Computed values

With DFT-PBE, we obtain for a (110)-oriented surface of NaCl-type magnesium selenide (11.7 Å film) a mean NN distance of 2.628 Å, a z_max − z_min of the slab's atomic positions of 9.999 Å and a shortest interatomic contact of 2.572 Å.
With DFT-PBEsol, we obtain for the point defect C_N in N2NbZr (P-6m2, #187) (1 in 18) a ΔE_sub of 1.65 eV.
Calculations on the (100) surface of Hf2Al3 (Fdd2) (9.5 Å film) with r2SCAN+rVV10 yield an E_vac − E_F of 4.04 eV.
With DFT-PBE, we obtain for the point defect B_Si (site 2 of 4) in ordered Ge0.2Si0.8 (R-3m, #166) (1 in 24) a unit-cell parameter a of 3.867 Å, a c-axis length of 47.45 Å, an average distance from the dopant site to its 4 nearest neighbors of 2.092 Å and a change in average atomic volume of -3.030 %.